Simulation summary

Task: estimate the HSE result for Ca on Al's site next to Ti on Al's site in wurtzite AlN (P63mc) (charge +1, spin 1/2, about C1 symmetry, nucleus: N with 4 Al at 1.85 to 1.90 Å, 2.79 Å from the atom with the most spin).
Answer: isotropic ¹⁴N hfcc 3.37 MHz, dipolar hyperfine coupling T of ¹⁴N (A∥ = A_iso + 2T) 3.05 MHz, ¹⁴N quadrupole coupling constant e²qQ/h 0.09 MHz, net spin within the atom's Voronoi cell 0.052 electrons, s-projected spin magnetization within the atom's PAW sphere 0.002 electrons and local p-channel spin population (PAW-sphere projection) 0.039 electrons